Calculated properties

With r²SCAN+rVV10, we obtain for the ligand transfer F* + HI → I* + HF, which hands I to a top In atom (originally bonded to 6 F) on InF3(01-12) (1.17 nm² cell) an iodine-indium distance in the transition-state geometry, for the bond that forms of 3.12 Å, a hydrogen-fluorine distance in the transition-state geometry, for the bond that forms of 1.68 Å, a r(H-I) at the TS, bond broken of 1.65 Å, a r(F-In) at the TS, bond broken of 2.52 Å and a lower-bound estimate of the imaginary harmonic frequency at the transition state of 183 cm^-1.